DFT results

CaAuGa6 (P4/mmm) ((001) biaxial strain, ε = +3%) was studied in r2SCAN meta-GGA, where its volume equals 20.0 Å³ per atom.